ligand redistribution GaH(C2H5)2(g) + SiH4(g) → GaH2(C2H5)(g) + SiH3CH2CH3(g) by ωB97X-D3(BJ) -> reacting Ga-C bond length in reactant 1 1.97 angstrom, Ga-C Mayer BO (reacting bond, reactant 1) 1.01, first reactant's Hirshfeld charge on gallium 0.46 e, reacting Si-H bond distance in reactant 2 1.48 angstrom, Mayer bond order of the reacting Si-H bond in the second reactant 0.96, Si Hirshfeld charge (reactant 2) 0.29 e